{"formula": "Cd5ZnSeS3Te2", "sg": "Cm, #8", "case": "-1% (010) biaxial strain", "xc": "hybrid DFT (HSE06)", "a-axis lattice constant [angstrom]": 15.71, "b-axis length [angstrom]": 4.348, "c-axis length [angstrom]": 10.14, "calculated density [g cm⁻³]": 5.257, "mean NN distance [angstrom]": 2.539, "shortest center-to-vertex distance in the Cd coordination polyhedron [angstrom]": 2.531}
{"formula": "β-mercury(II) sulfide", "case": "+2% (001) biaxial strain", "lab value": "unstrained HgS (metacinnabar (α', cubic), F-43m): density = 7.7 g/cm³", "xc": "DFT (r2SCAN)", "calculated density [g cm⁻³]": 7.364, "mean NN distance [angstrom]": 2.575, "shortest center-to-vertex distance in the Hg coordination polyhedron [angstrom]": 2.575, "d_max from Hg to its first coordination shell [angstrom]": 2.575, "ε_zz (z normal to the (001) plane) [%]": -3.201}
{"formula": "LaCu2Ga3", "sg": "P6/mmm, #191", "case": "+1.6% (10-10) biaxial strain", "xc": "HISS", "mean density of states in a window of roughly ±0.2 eV centred on E_F [states/eV per atom]": 0.221, "strain energy [meV per atom]": 4.779, "average in-plane normal stress (+ tensile, − compressive) [GPa]": 2.782}
{"formula": "Ca3InO", "sg": "Pm-3m, #221", "case": "external pressure of 4 GPa", "xc": "MACE-MPA-0 (machine-learned potential)", "volume [Å³ per atom]": 22.1}